Calculated properties

When the Cu-Ni-Sn compound Cu2NiSn (Ama2, #40) is calculated with MACE-MPA-0 (machine-learned potential), the Voigt–Reuss–Hill shear modulus is 44.35 GPa and the Hill Young's modulus EH is 118.8 GPa.
We ran DFT (PBE) on a (100) slab of HfTiO4 (hafnium titanate) (Pmn21, #31) (3.9 Å film) and found that its ionization energy is 7.56 eV.